Computed values

With rev-vdW-DF2, we obtain for an ordered monolayer of the sulfonic acid C8H18O3S (R-SO3H → RSO3* + H*, R = octyl, H* on a surface anion) on bare tetragonal SrTiO3(001), TiO2-ended (3.3 molecules/nm², 1 per cell) (remark: this kind of calculation missed its lab check; such tilts were far too large) a θ_tilt of the chains (vs surface normal) of 56 degrees. With rev-vdW-DF2, we obtain for an ordered monolayer of the carboxylic acid C12H22O2 (R-COOH → RCOO* + ½ H2, R = undec-10-enyl) on bare NiAl(110) (4.33 molecules per nm², 1 per cell) (remark: this kind of calculation missed its lab check; such tilts were far too large) a θ_tilt of the chains (vs surface normal) of 39 degrees. With rev-vdW-DF2, we obtain for an ordered monolayer of the silanetriol C6H7F9O3Si (O-H* + R-Si(OH)3 → O-Si(OH)2R* + H2O, R = 1H,1H,2H,2H-perfluorohexyl) on α-Al2O3(0001) hydroxylated to 15.3 bridge-bonded OH per nm² (2.56 molecules/nm², 1 per cell) (remark: this kind of calculation missed its lab check; such tilts were far too large; the silanes aren't cross-linked) a θ_tilt of the chains (vs surface normal) of 41 degrees. With rev-vdW-DF2, we obtain for an ordered monolayer of the thiol C12H23F3S (R-SH → RS* + ½ H2, R = 12,12,12-trifluorododecyl) on clean nickel (111) surface (3.85 molecules/nm², 1 per cell) (remark: this kind of calculation missed its lab check; such tilts were far too large) a θ_tilt of the chains (vs surface normal) of 51 degrees. Calculations on an ordered monolayer of the carboxylic acid C7H5F9O2 (R-COOH → RCOO* + ½ H2, R = 1H,1H,2H,2H-perfluorohexyl) on clean silver (111) surface (3.47 molecules/nm², 1 per cell) with rev-vdW-DF2 (remark: this kind of calculation missed its lab check; such tilts were far too large) yield a θ_tilt of the chains (vs surface normal) of 40 degrees. Calculations on an ordered monolayer of the phosphonic acid C12H27O3P (R-PO(OH)2 → RPO3H* + ½ H2, R = dodecyl) on clean titanium (0001) surface (4.49 molecules/nm², 1 per cell) with rev-vdW-DF2 (remark: this kind of calculation missed its lab check; r2SCAN+rVV10's magnetism here may be an artefact; such tilts were far too large; without spin, though the layer may be magnetic) yield a θ_tilt of the chains (vs surface normal) of 37 degrees. With rev-vdW-DF2, we obtain for an ordered monolayer of the silanetriol C12H25F3O3Si (O-H* + R-Si(OH)3 → O-Si(OH)2R* + H2O, R = 12,12,12-trifluorododecyl) on β-Si3N4(0001) with 6.0 OH and 6.0 NH per nm² (2 molecules per nm², 1 per cell) (remark: this kind of calculation missed its lab check; such tilts were far too large; the silanes aren't cross-linked) a θ_tilt of the chains (vs surface normal) of 68 degrees. With rev-vdW-DF2, we obtain for an ordered monolayer of the carboxylic acid C9H18O2 (R-COOH → RCOO* + ½ H2, R = octyl) on clean iridium (111) surface (5.24 molecules/nm², 1 per cell) (remark: this kind of calculation missed its lab check; such tilts were far too large) a θ_tilt of the chains (vs surface normal) of 25 degrees. Calculations on an ordered monolayer of the carboxylic acid C7H5F9O2 (R-COOH → RCOO* + ½ H2, R = 1H,1H,2H,2H-perfluorohexyl) on clean gold (111) surface (2.29 molecules/nm², 1 per cell) with rev-vdW-DF2 (remark: this kind of calculation missed its lab check; such tilts were far too large; without the herringbone reconstruction) yield a θ_tilt of the chains (vs surface normal) of 69 degrees. With rev-vdW-DF2, we obtain for an ordered monolayer of the amine C10H6F17N (R-NH2 → RNH2*, R = 1H,1H,2H,2H-perfluorodecyl) on clean platinum (111) surface (3 molecules/nm², 1 per cell) (remark: this kind of calculation missed its lab check; such tilts were far too large) a θ_tilt of the chains (vs surface normal) of 47 degrees. With rev-vdW-DF2, we obtain for an ordered monolayer of the phosphonic acid C8H19O3P (R-PO(OH)2 → RPO3H* + H*, R = octyl, H* on a surface anion) on uncoated beta-Ga2O3(010) (1.46 molecules/nm², 1 per cell) (remark: this kind of calculation missed its lab check; such tilts were far too large; protons moved, so the layer isn't quite the equation's product) a θ_tilt of the chains (vs surface normal) of 98 degrees. With rev-vdW-DF2, we obtain for an ordered monolayer of the carboxylic acid C9H18O2 (R-COOH → RCOO* + H*, R = octyl, H* on a surface anion) on (001) face of bare monoclinic ZrO2 (3.73 molecules/nm², 1 per cell) (remark: this kind of calculation missed its lab check; such tilts were far too large; includes a rearrangement of the surface) a θ_tilt of the chains (vs surface normal) of 50 degrees.